When a W$_{Sb}$ center in orthorhombic Sb$_{2}$Se$_{3}$ (on the 4c site with 5 Se neighbours at a mean 2.84 Å) is calculated with r2SCAN+rVV10 (remark: this charge state isn't settled), the Bader charge of the W atom (defect charge +3) is 1.48 e, the Bader charge of the W atom (defect charge +2) is 1.40 e, the Bader charge of the W atom (defect charge 0) is 1.22 e, the Bader charge of the W atom (defect charge -1) is 1.27 e and the Bader charge of the W atom (defect charge -2) is 1.25 e.